Computed values

Task: estimate the PBEsol+D3(BJ) result for CaHgSe₂ (R3̄m).
Answer: hole effective mass (harmonic mean over directions) 0.339 m0

Task: estimate the r2SCAN result for O₈Pb₅Sn (P1̄) (remark: doubtful).
Answer: hole effective mass (harmonic mean over directions) 1.843 m0